formula & case & functional & remark & Eb (>0 bound) vs. interstitial H at 4.3 Å in a-Si₃N₄, EF = E_VBM(Si) [eV] & hydrogen binding energy relative to the interstitial 4.3 Å inside amorphous Si₃N₄, with the Fermi level at the middle of the Si band gap (positive if bound) [eV] & H binding energy (positive if bound) relative to interstitial H 4.3 Å into amorphous Si₃N₄, Fermi level at the CBM of Si [eV] \\
\hline
nitrogen vacancy with added hydrogen near the interface between Si₃N₄ and (001) silicon & 3.7 Å into the a-Si₃N₄ from interface 1 & r2SCAN meta-GGA & one site in one model; not checked against measurements & 0.32 & 0.86 & 0.99 \\